DFT results

With r²SCAN, we obtain for Pd9Zn2Sb [P4/mmm] an absorption of a small sphere in water (400 to 700 nm) of 14 μm²/μm³ and an absorption of a small sphere in water (700 to 1350 nm) of 3.9 μm²/μm³. With r2SCAN+rVV10, we obtain for ZrAt$_2$Cl [Cmcm] an absorption of a small sphere in water (400 to 700 nm) of 4.2 μm²/μm³ and an absorption of a small sphere in water (700 to 1350 nm) of 10 μm²/μm³. Calculations on Nb$_5$VSb$_2$ [P$\bar{4}$m2] with r²SCAN yield an absorption of a small sphere in water (400 to 700 nm) of 10 μm²/μm³ and an absorption of a small sphere in water (700 to 1350 nm) of 3.6 μm²/μm³. Calculations on Y$_2$Cu$_3$AgGe$_4$ [P$\bar{4}$m2] with r²SCAN yield an absorption of a small sphere in water (400 to 700 nm) of 15 μm²/μm³ and an absorption of a small sphere in water (700 to 1350 nm) of 6.2 μm²/μm³. Calculations on Sc6Rh5Cu [Immm] with r²SCAN yield an absorption of a small sphere in water (400 to 700 nm) of 23 μm²/μm³ and an absorption of a small sphere in water (700 to 1350 nm) of 6.1 μm²/μm³. Calculations on C$_3$N [Cmmm] with r2SCAN+rVV10 yield an absorption of a small sphere in water (400 to 700 nm) of 10 μm²/μm³ and an absorption of a small sphere in water (700 to 1350 nm) of 6.4 μm²/μm³. With r²SCAN, we obtain for La3Mg7Pd4 [C2/m] an absorption of a small sphere in water (400 to 700 nm) of 26 μm²/μm³ and an absorption of a small sphere in water (700 to 1350 nm) of 4.6 μm²/μm³. With r²SCAN, we obtain for LaFeCo$_2$ [R$\bar{3}$m] an absorption of a small sphere in water (400 to 700 nm) of 14 μm²/μm³ and an absorption of a small sphere in water (700 to 1350 nm) of 4.6 μm²/μm³. With r2SCAN+rVV10, we obtain for RhSe [Cmcm] an absorption of a small sphere in water (400 to 700 nm) of 16 μm²/μm³ and an absorption of a small sphere in water (700 to 1350 nm) of 11 μm²/μm³. With r²SCAN, we obtain for La3PbC [Pm-3m] an absorption of a small sphere in water (400 to 700 nm) of 14 μm²/μm³ and an absorption of a small sphere in water (700 to 1350 nm) of 6.8 μm²/μm³. Calculations on Ta$_2$RuPt [I4/mmm] with r²SCAN yield an absorption of a small sphere in water (400 to 700 nm) of 9.9 μm²/μm³ and an absorption of a small sphere in water (700 to 1350 nm) of 6.2 μm²/μm³. With r²SCAN, we obtain for Cr7Se8 [C2/m] an absorption of a small sphere in water (400 to 700 nm) of 17 μm²/μm³ and an absorption of a small sphere in water (700 to 1350 nm) of 14 μm²/μm³. Calculations on MnFeAl [P4/nmm] with r²SCAN yield an absorption of a small sphere in water (400 to 700 nm) of 18 μm²/μm³ and an absorption of a small sphere in water (700 to 1350 nm) of 5.4 μm²/μm³. With r²SCAN, we obtain for CeNi$_3$ [P6$_3$/mmc] an absorption of a small sphere in water (400 to 700 nm) of 12 μm²/μm³ and an absorption of a small sphere in water (700 to 1350 nm) of 3.2 μm²/μm³. Calculations on Ti$_3$Ni$_2$Al$_3$ [P$\bar{6}$2m] with r²SCAN yield an absorption of a small sphere in water (400 to 700 nm) of 15 μm²/μm³ and an absorption of a small sphere in water (700 to 1350 nm) of 3.8 μm²/μm³. With r²SCAN, we obtain for CaYCo$_4$P$_4$ [P4/mmm] an absorption of a small sphere in water (400 to 700 nm) of 18 μm²/μm³ and an absorption of a small sphere in water (700 to 1350 nm) of 7.4 μm²/μm³. Calculations on Y2BiSe [R-3m] with r2SCAN+rVV10 yield an absorption of a small sphere in water (400 to 700 nm) of 13 μm²/μm³ and an absorption of a small sphere in water (700 to 1350 nm) of 12 μm²/μm³. With r²SCAN, we obtain for PtIn3 [Pnma] an absorption of a small sphere in water (400 to 700 nm) of 11 μm²/μm³ and an absorption of a small sphere in water (700 to 1350 nm) of 3.0 μm²/μm³. Calculations on Sc2Ru6BC [Fm-3m] with r²SCAN yield an absorption of a small sphere in water (400 to 700 nm) of 7.1 μm²/μm³ and an absorption of a small sphere in water (700 to 1350 nm) of 7.0 μm²/μm³. Calculations on Mg$_4$Pd$_{15}$Zn [P4/mmm] with r²SCAN yield an absorption of a small sphere in water (400 to 700 nm) of 17 μm²/μm³ and an absorption of a small sphere in water (700 to 1350 nm) of 5.2 μm²/μm³. With r²SCAN, we obtain for MgAu$_5$Zn [P4/mmm] an absorption of a small sphere in water (400 to 700 nm) of 26 μm²/μm³ and an absorption of a small sphere in water (700 to 1350 nm) of 1.7 μm²/μm³. With r²SCAN, we obtain for Y$_2$Zn$_5$Si [Cmcm] an absorption of a small sphere in water (400 to 700 nm) of 14 μm²/μm³ and an absorption of a small sphere in water (700 to 1350 nm) of 5.3 μm²/μm³. Calculations on IrZn$_8$ [I4/mmm] with r²SCAN yield an absorption of a small sphere in water (400 to 700 nm) of 15 μm²/μm³ and an absorption of a small sphere in water (700 to 1350 nm) of 3.1 μm²/μm³. Calculations on Fe$_3$Co [I4/mmm] with r²SCAN yield an absorption of a small sphere in water (400 to 700 nm) of 15 μm²/μm³ and an absorption of a small sphere in water (700 to 1350 nm) of 5.6 μm²/μm³. Calculations on La3Al3Si2 [Cmcm] with r²SCAN yield an absorption of a small sphere in water (400 to 700 nm) of 15 μm²/μm³ and an absorption of a small sphere in water (700 to 1350 nm) of 5.8 μm²/μm³. With r²SCAN, we obtain for Rh2CrSn [P4/mmm] an absorption of a small sphere in water (400 to 700 nm) of 15 μm²/μm³ and an absorption of a small sphere in water (700 to 1350 nm) of 4.1 μm²/μm³. Calculations on MgFeRhPt [F$\bar{4}$3m] with r²SCAN yield an absorption of a small sphere in water (400 to 700 nm) of 12 μm²/μm³ and an absorption of a small sphere in water (700 to 1350 nm) of 5.0 μm²/μm³. Calculations on AgHg$_2$InSe$_4$ [I$\bar{4}$2m] with r2SCAN+rVV10 yield an absorption of a small sphere in water (400 to 700 nm) of 11 μm²/μm³ and an absorption of a small sphere in water (700 to 1350 nm) of 2.7 μm²/μm³. With r²SCAN, we obtain for YPd3Sn2 [P63/mmc] an absorption of a small sphere in water (400 to 700 nm) of 23 μm²/μm³ and an absorption of a small sphere in water (700 to 1350 nm) of 6.5 μm²/μm³. Calculations on YFe$_3$Ge$_2$ [P6$_3$/mmc] with r²SCAN yield an absorption of a small sphere in water (400 to 700 nm) of 20 μm²/μm³ and an absorption of a small sphere in water (700 to 1350 nm) of 6.1 μm²/μm³. Calculations on Ni$_2$Au$_2$In [P4/mbm] with r²SCAN yield an absorption of a small sphere in water (400 to 700 nm) of 14 μm²/μm³ and an absorption of a small sphere in water (700 to 1350 nm) of 4.8 μm²/μm³. With r²SCAN, we obtain for Ba2LaMg [P4mm] an absorption of a small sphere in water (400 to 700 nm) of 35 μm²/μm³ and an absorption of a small sphere in water (700 to 1350 nm) of 6.6 μm²/μm³.